Calculated properties

When Na2BaSiSe4 (100) (I-42m, No. 121) (slab thickness = 11.1 Å) is calculated with HSE12s, the theoretical lowest direct band-gap energy E_dir is 3.086 eV.

When WMoSe2Te2 (Cm, No. 8) is calculated with HSE06+D3, the theoretical lowest direct band-gap energy E_dir is 1.478 eV.

We ran HSE12s on CsO4Br (001) (I41/amd, No. 141) (slab thickness = 7.4 Å) and found that its theoretical lowest direct band-gap energy E_dir is 6.483 eV.

When the (010) surface of CsGaCl3 (P-1) (19.9 Å film) is calculated with HSE06, the theoretical lowest direct band-gap energy E_dir is 5.025 eV.

We ran HSE06 on the (100) surface of rubidium nickel arsenide Rb2NiAs2 (Cmcm, No. 63) (slab thickness = 6.8 Å) and found that its theoretical lowest direct band-gap energy E_dir is 1.185 eV.

We ran HISS on the (0001) surface of yttrium lutetium oxide YLuO3 (R-3, No. 148) (slab thickness = 19.8 Å) and found that its theoretical lowest direct band-gap energy E_dir is 4.143 eV.

When the bismuth gallium oxide BiGaO3 (Pcca, No. 54) is calculated with HISS, the theoretical lowest direct band-gap energy E_dir is 3.779 eV.

When CoCl3 (R-3) is calculated with HSE06, the theoretical lowest direct band-gap energy E_dir is 3.464 eV and the m_h* (harmonic average over directions) is 1.342 mₑ.

We ran HISS+SOC on the (100) surface of zirconium tin oxide ZrSnO4 (I-4m2, No. 119) (slab thickness = 9.9 Å) and found that its theoretical lowest direct band-gap energy E_dir is 5.027 eV.

When the (010) surface of tantalum niobium oxide TaNbO5 (P21/m, No. 11) (slab thickness = 7.7 Å) is calculated with HSE06@PBE, the theoretical lowest direct band-gap energy E_dir is 4.962 eV.

We ran HSE06 on Rb2MgCl2I2 (100) (I4/mmm, No. 139) (slab thickness = 5.1 Å) and found that its theoretical lowest direct band-gap energy E_dir is 4.581 eV.

We ran HSE06@PBE on the (101) surface of tetragonal TlS (I4/mcm) (5.1 Å film) and found that its theoretical lowest direct band-gap energy E_dir is 2.296 eV. In the lab, TlS (TlS II, α-NaFeO2 type, R-3m) shows an optical gap of 1.0 eV (298 K, high-pressure phase retained at ambient pressure, uncertainty 0.1 eV, optical absorption).

We ran HSE06 on the (11-20) surface of In5NAs3Sb (R3m) (4.2 Å film) and found that its theoretical lowest direct band-gap energy E_dir is 2.113 eV.

We ran HSE06 on Fr2HgF2Cl2 (I4/mmm) and found that its theoretical lowest direct band-gap energy E_dir is 4.744 eV.

We ran r2SCAN on Pb6S2SeTe3 (010) (C2/m, No. 12) (slab thickness = 19.7 Å) and found that its theoretical lowest direct band-gap energy E_dir is 0.726 eV.

When the (010) surface of Cs2PdS2 (Cmc21) (12.5 Å film) is calculated with HSE06, the theoretical lowest direct band-gap energy E_dir is 1.792 eV.

We ran PBEsol+D3(BJ) on the (10-10) surface of cesium magnesium bromide CsMgBr3 (P63/mmc, No. 194) (slab thickness = 19.6 Å) and found that its theoretical lowest direct band-gap energy E_dir is 4.401 eV.

When the (110) surface of ZnTiO3 (P-1) (11.7 Å film) is calculated with r2SCAN+D3(BJ), the theoretical lowest direct band-gap energy E_dir is 3.457 eV. Measurements on bulk ZnTiO3 (R-3) find a band gap of 3.1 eV.

When GeO2 (Pna21, No. 33) is calculated with r2SCAN+D3(BJ), the theoretical lowest direct band-gap energy E_dir is 4.461 eV. When GeO2 (rutile, P42/mnm) is measured, the band gap is 4.68 eV.

When a 2D sheet of InSbTe3 (Pnma, No. 62) (1-layer) is calculated with r2SCAN+rVV10+SOC, the theoretical lowest direct band-gap energy E_dir is 1.028 eV.

We ran HSE12 on In2AlAs2Sb (Cm, No. 8) and found that its theoretical lowest direct band-gap energy E_dir is 1.048 eV.

When a sheet of CaTlBr3 (P21/m) (1 layer) is calculated with HSE06, the theoretical lowest direct band-gap energy E_dir is 4.797 eV and the m_h* (harmonic average over directions) is 6.197 mₑ.

We ran HSE06 on a film with its surfaces parallel to the (100) planes of Fr4OCl2 (approximately 14 Å thick, indexed in the ordered unit cell, with Rb on the outermost Fr sites) and found that its theoretical lowest direct band-gap energy E_dir is 1.355 eV.

When PBr5 (Pbcm, No. 57) is calculated with HISS+SOC, the theoretical lowest direct band-gap energy E_dir is 3.075 eV.